r²SCAN run on ordered Rb0.5K0.5HCl2 (I422) finished: n(Cl 3p) per atom summed over filled states = 5.6, Cl 3p-band center vs. VBM (occupied states) = -0.87 eV
r²SCAN run on Na3Y2NpS6 (C2/m) finished: n(Y 4d) per atom summed over filled states = 1.7, n(Np 6d) per atom summed over filled states = 1.9, n(Np 5f) per atom summed over filled states = 4.2, Np 5f-band center vs. VBM (occupied states) = -0.32 eV, n(S 3p) per atom summed over filled states = 4.9, S 3p-band center vs. VBM (occupied states) = -3.08 eV
r²SCAN run on Sn4ZnIr3Sr2 (P-4m2) finished: n(Ir 5d) per atom summed over filled states = 8.4, mean energy of the filled iridium 5d states measured from the Fermi level = -2.37 eV, n(Zn 3d) per atom summed over filled states = 10, mean energy of the filled zinc 3d states measured from the Fermi level = -7.68 eV, n(Sn 5s) per atom summed over filled states = 1.5, mean energy of the filled tin 5s states measured from the Fermi level = -7.88 eV
r²SCAN run on LaAgSbO (P4/nmm) finished: n(Sb 5s) per atom summed over filled states = 1.7, mean energy of the filled antimony 5s states measured from the Fermi level = -9.13 eV, n(Sb 5p) per atom summed over filled states = 3.9, mean energy of the filled antimony 5p states measured from the Fermi level = -2.06 eV, n(O 2p) per atom summed over filled states = 4.7, mean energy of the filled oxygen 2p states measured from the Fermi level = -3.97 eV
r2SCAN+rVV10 run on Ga2Te2Se (Cc) finished: n(Ga 4s) per atom summed over filled states = 1.1, Ga 4s-band center vs. VBM (occupied states) = -7.54 eV, n(Ga 4p) per atom summed over filled states = 1.8, n(Te 5s) per atom summed over filled states = 1.7, Te 5s-band center vs. VBM (occupied states) = -11.23 eV, n(Te 5p) per atom summed over filled states = 4.2
r²SCAN run on InScBi2O6 (R3) finished: n(In 5s) per atom summed over filled states = 0.5, In 5s-band center vs. VBM (occupied states) = -5.13 eV, n(In 5p) per atom summed over filled states = 0.7, In 5p-band center vs. VBM (occupied states) = -3.50 eV, n(O 2p) per atom summed over filled states = 5.0, O 2p-band center vs. VBM (occupied states) = -2.26 eV
r2SCAN+U+rVV10 run on RbAgMn2Br8 (P-3) finished: n(Rb 4p) per atom summed over filled states = 6.0, mean energy of the filled rubidium 4p states measured from the Fermi level = -9.62 eV, n(Ag 4d) per atom summed over filled states = 9.6, mean energy of the filled silver 4d states measured from the Fermi level = -3.88 eV, n(Mn 3d) per atom summed over filled states = 5.2, mean energy of the filled manganese 3d states measured from the Fermi level = -3.30 eV
r²SCAN run on NpCe2N4 (Pbam) finished: n(Np 5f) per atom summed over filled states = 3.7, mean energy of the filled neptunium 5f states measured from the Fermi level = -1.91 eV, n(N 2p) per atom summed over filled states = 3.7, mean energy of the filled nitrogen 2p states measured from the Fermi level = -3.18 eV
r²SCAN run on CuRhTi2 (P4/mmm) finished: n(Ti 3d) per atom summed over filled states = 2.9, mean energy of the filled titanium 3d states measured from the Fermi level = -2.06 eV, n(Rh 4d) per atom summed over filled states = 8.3, mean energy of the filled rhodium 4d states measured from the Fermi level = -3.44 eV, n(Cu 3d) per atom summed over filled states = 9.6, mean energy of the filled copper 3d states measured from the Fermi level = -3.44 eV
r²SCAN run on CaAu2In4 (Cmmm) finished: n(Au 5d) per atom summed over filled states = 9.7, mean energy of the filled gold 5d states measured from the Fermi level = -4.84 eV, n(In 5s) per atom summed over filled states = 1.2, mean energy of the filled indium 5s states measured from the Fermi level = -5.25 eV, n(In 5p) per atom summed over filled states = 2.1, mean energy of the filled indium 5p states measured from the Fermi level = -3.68 eV
r²SCAN run on Ga2RhLa (P21/m) finished: n(La 5d) per atom summed over filled states = 2.1, mean energy of the filled lanthanum 5d states measured from the Fermi level = -2.86 eV, n(La 4f) per atom summed over filled states = 0.2, mean energy of the filled lanthanum 4f states measured from the Fermi level = -1.85 eV, n(Rh 4d) per atom summed over filled states = 8.3, mean energy of the filled rhodium 4d states measured from the Fermi level = -2.77 eV
r²SCAN run on GaPdV2 (P4/mmm) finished: n(V 3d) per atom summed over filled states = 3.9, mean energy of the filled vanadium 3d states measured from the Fermi level = -1.41 eV, n(Pd 4d) per atom summed over filled states = 9.2, mean energy of the filled palladium 4d states measured from the Fermi level = -3.73 eV, n(Ga 4s) per atom summed over filled states = 1.2, mean energy of the filled gallium 4s states measured from the Fermi level = -7.15 eV
r²SCAN run on SrTlLiF6 (P312) finished: n(Tl 6s) per atom summed over filled states = 0.6, Tl 6s-band center vs. VBM (occupied states) = -4.26 eV, n(Tl 6p) per atom summed over filled states = 0.5, Tl 6p-band center vs. VBM (occupied states) = -2.20 eV, n(F 2p) per atom summed over filled states = 5.7, F 2p-band center vs. VBM (occupied states) = -1.19 eV
r²SCAN run on Pd5La2Sb3 (Cmc21) finished: n(La 5d) per atom summed over filled states = 2.1, mean energy of the filled lanthanum 5d states measured from the Fermi level = -2.65 eV, n(La 4f) per atom summed over filled states = 0.2, mean energy of the filled lanthanum 4f states measured from the Fermi level = -1.89 eV, n(Pd 4d) per atom summed over filled states = 9.4, mean energy of the filled palladium 4d states measured from the Fermi level = -3.08 eV
r2SCAN+rVV10 run on ordered SnSe0.75S0.25 (P2/c) finished: n(Sn 5s) per atom summed over filled states = 1.9, mean energy of the filled tin 5s states measured from the Fermi level = -6.40 eV, n(Sn 5p) per atom summed over filled states = 1.7, n(Se 4p) per atom summed over filled states = 4.5, mean energy of the filled selenium 4p states measured from the Fermi level = -3.72 eV, n(S 3p) per atom summed over filled states = 4.6
r²SCAN run on Ti5Mo4In (P4/mmm) finished: n(Ti 3d) per atom summed over filled states = 2.8, mean energy of the filled titanium 3d states measured from the Fermi level = -1.45 eV, n(Mo 4d) per atom summed over filled states = 5.5, mean energy of the filled molybdenum 4d states measured from the Fermi level = -1.70 eV, n(In 5s) per atom summed over filled states = 1.1, mean energy of the filled indium 5s states measured from the Fermi level = -6.09 eV
r2SCAN+rVV10 run on La3YSe6 (R-3) finished: n(La 5d) per atom summed over filled states = 1.7, n(La 4f) per atom summed over filled states = 0.2, La 4f-band center vs. VBM (occupied states) = -0.93 eV, n(Y 4d) per atom summed over filled states = 1.8, n(Se 4p) per atom summed over filled states = 4.7, Se 4p-band center vs. VBM (occupied states) = -1.43 eV
r²SCAN run on Al4BaSb2O12 (I4/m) finished: n(Ba 5p) per atom summed over filled states = 5.9, Ba 5p-band center vs. VBM (occupied states) = -10.50 eV, n(Al 3p) per atom summed over filled states = 0.7, Al 3p-band center vs. VBM (occupied states) = -3.69 eV, n(Sb 5s) per atom summed over filled states = 0.7, Sb 5s-band center vs. VBM (occupied states) = -7.94 eV
r²SCAN run on Al4Ga3CuLa2 (P-4m2) finished: n(Ga 4s) per atom summed over filled states = 1.0, mean energy of the filled gallium 4s states measured from the Fermi level = -7.34 eV, n(Ga 4p) per atom summed over filled states = 2.3, mean energy of the filled gallium 4p states measured from the Fermi level = -3.35 eV, n(Al 3p) per atom summed over filled states = 2.0, mean energy of the filled aluminum 3p states measured from the Fermi level = -3.59 eV
r2SCAN+rVV10 run on As2Te (P-3m1) finished: n(As 4s) per atom summed over filled states = 1.8, mean energy of the filled arsenic 4s states measured from the Fermi level = -11.24 eV, n(As 4p) per atom summed over filled states = 3.1, mean energy of the filled arsenic 4p states measured from the Fermi level = -4.27 eV, n(Te 5s) per atom summed over filled states = 1.9, mean energy of the filled tellurium 5s states measured from the Fermi level = -11.76 eV
r²SCAN run on MoHf4Ge3 (I4/mcm) finished: n(Hf 5d) per atom summed over filled states = 3.1, mean energy of the filled hafnium 5d states measured from the Fermi level = -2.28 eV, n(Mo 4d) per atom summed over filled states = 5.2, mean energy of the filled molybdenum 4d states measured from the Fermi level = -2.35 eV, n(Ge 4s) per atom summed over filled states = 1.2, mean energy of the filled germanium 4s states measured from the Fermi level = -9.44 eV
r²SCAN run on Cu5Ni6Ta (P2/m) finished: n(Ta 5d) per atom summed over filled states = 4.2, mean energy of the filled tantalum 5d states measured from the Fermi level = -3.51 eV, n(Ni 3d) per atom summed over filled states = 8.9, mean energy of the filled nickel 3d states measured from the Fermi level = -1.80 eV, n(Cu 3d) per atom summed over filled states = 9.7, mean energy of the filled copper 3d states measured from the Fermi level = -3.04 eV
r2SCAN+rVV10 run on α-MgCl2 (R-3m) finished: n(Cl 3p) per atom summed over filled states = 5.7, Cl 3p-band center vs. VBM (occupied states) = -1.52 eV
r²SCAN run on Ir3FeY2P4 (P-4m2) finished: n(P 3p) per atom summed over filled states = 3.6, mean energy of the filled phosphorus 3p states measured from the Fermi level = -5.27 eV